{"formula": "α-cristobalite SiO2(101) with 4.9 single silanols per nm²", "case": "band of the twist of CH2 bonded to C and Si (mixed with the rock of CH3 bonded to C; the lower in wavenumber of 2 such; one mode per cell) at the reacting site after the step O-H* + Si(nPr)Cl3 → O-Si(nPr)Cl2* + HCl, 1.6 nm² cell", "xc": "r2SCAN+rVV10", "remark": "the product may have lower forms", "share of the named motion in the band [%]": 49}
{"formula": "Si(100)-(2×1)-H phase with all dimers doubly occupied as H–Si–Si–H", "case": "band of the Mo-Cl stretch of Cl bonded to Mo (mixed with the motion of the slab's own bonds; one mode per cell) at the reacting site after the step Si-H* + MoCl5 → Si-MoCl4* + HCl, 1.2 nm² cell", "xc": "r2SCAN+rVV10", "remark": "the product may have lower forms; less sure, as it couples to atoms that were held", "share of the named motion in the band [%]": 38}